## ThAsS (space group P4/nmm), (1 0 1) surface plane, 7.2 Å thick film
r2SCAN+D4 results
calculated band gap: 0.00 eV

## LaYRu2Pb2Si2 (space group P-1)
HSEsol results
calculated band gap: 0.00 eV